Simulation summary

At the the study of doping limits (r2SCAN, against HSE06's band edges) level, GaInBr₄ (P2/c, no. 13) shows an n-type doping limit below the CBM of 1.72 eV.
According to the study of doping limits (r2SCAN+rVV10, against HSE06's band edges), Ge₂SiAs₃ (C2/m, no. 12) has an n-type doping limit below the CBM of -0.018 eV.
At the the study of doping limits (r2SCAN, against HSE06's band edges) level, Cs2Li2P2Se6 (C2/m) shows an n-type doping limit below the CBM of 1.202 eV.
According to the study of doping limits (r2SCAN, against HSE06's band edges), Sc₂CaO₄ (Cmcm, no. 63) has an n-type doping limit below the CBM of -0.82 eV and an E_F − E_V at the p-type doping limit of 1.19 eV.